Computed values

Calculations on wulfenite (PbMoO4) with r²SCAN yield an E_coh of 5.26 eV/atom. With r2SCAN+rVV10, we obtain for cubic BaZrO3 (Pm-3m, cubic) an E_coh of 7.02 eV/atom. Calculations on wurtzite CdS (P63mc, hexagonal) (structure relaxed with r2SCAN+rVV10) with RPA yield an E_coh of 2.66 eV/atom. Experiment gives it a cohesive energy of 131.6 kcal/mol, or 2.853 eV per atom. Calculations on Cs2KMnF6 (Fm-3m, cubic) with r²SCAN yield an E_coh of 4.11 eV/atom. With r²SCAN, we obtain for half-Heusler LiZnN an E_coh of 2.99 eV/atom. With r²SCAN, we obtain for FeB-type YPt (Pnma) an E_coh of 6.25 eV/atom. Calculations on ZrPd (Cmcm, orthorhombic) with r2SCAN+rVV10 yield an E_coh of 5.89 eV/atom. With r²SCAN, we obtain for KSb5S8 (Pc) an E_coh of 3.12 eV/atom. With AFQMC, we obtain for o-LiBH4 (r²SCAN-relaxed geometry) an E_coh of 3.22 eV/atom. With r2SCAN+rVV10, we obtain for Ba2Cu3O4Cl2 (I4/mmm, tetragonal) an E_coh of 4.62 eV/atom. With r²SCAN, we obtain for Cu3SbSe4 (I-42m, tetragonal) an E_coh of 3.28 eV/atom. Calculations on perovskite RbMnF3 with r2SCAN+rVV10 yield an E_coh of 4.43 eV/atom. Calculations on Os (P63/mmc) with r2SCAN+rVV10 yield an E_coh of 8.60 eV/atom. Experiment gives it a cohesive energy of 790 kJ/mol (298 K, enthalpy of atomisation). Calculations on hexagonal La2O3 (P-3m1) with r2SCAN+rVV10 yield an E_coh of 7.14 eV/atom. In experiments on it, the cohesive energy is 7.052 eV per atom (heats of formation). With r2SCAN+rVV10, we obtain for half-Heusler MnIrSn an E_coh of 5.16 eV/atom. Calculations on magnesite (MgCO3) (R-3c, rhombohedral) (r²SCAN-relaxed geometry) with RPA yield an E_coh of 5.41 eV/atom. Experiment gives it a cohesive energy of 2707.7 kJ/mol (298 K). With r2SCAN+rVV10, we obtain for Sr2Bi2O5 (Pnma, orthorhombic) an E_coh of 4.76 eV/atom. With r2SCAN+rVV10, we obtain for EuB6 (Pm-3m) an E_coh of 6.30 eV/atom. Calculations on C14 ScMn2 (P63/mmc) with r²SCAN yield an E_coh of 3.63 eV/atom. Calculations on Bi3(TeO6)(BO3) (P63) with r²SCAN yield an E_coh of 4.46 eV/atom. Calculations on argyrodite Ag8GeS6 with r²SCAN yield an E_coh of 3.18 eV/atom. With RPA, we obtain for inverse Heusler Fe2CoGa (r²SCAN-relaxed geometry) an E_coh of 4.05 eV/atom. Calculations on lacunar spinel GaV4Se8 (F-43m) with r²SCAN yield an E_coh of 4.13 eV/atom. Calculations on chalcopyrite CdSiAs2 (I-42d) with r²SCAN yield an E_coh of 3.07 eV/atom.